Simulation summary

Calculations on a Ga dangling bond with As, As, O back bonds plus an extra S, near the interface of Al₂O₃ and cation-terminated In₀.₅Ga₀.₅As(001) (In₀.₅Ga₀.₅As side, 0.4 Å from interface 1, i.e. the upper (001) face of In₀.₅Ga₀.₅As with cation termination meeting Al₂O₃) with HISS (remark: one site in one model; one charge is only metastable; a lower structure may be missing; the passivant also bonds to other atoms; the same calculation in HSE06 missed its lab check) yield a trap energy ET − EV for the +1/0 transition, with respect to the In₀.₅Ga₀.₅As valence band of 1.14 eV and a trap energy ET − EV for the 0/-1 transition, with respect to the In₀.₅Ga₀.₅As valence band of -0.04 eV.